{"formula": "BaSrTi2O6", "sg": "No. 225", "case": "under an applied pressure of 20 GPa", "expt.": "Ba0.5Sr0.5TiO3 (alloy, Pm-3m): optical gap = 3.05 eV (film, spin-coated at 5500 rpm on Si, annealed at 850 C, Tauc plot from reflectance)", "xc": "HSE03", "calculated energy band gap [eV]": 3.17}
{"formula": "KCuTiN2", "sg": "No. 115", "xc": "PBEsol", "electron band mass [m0]": 0.45}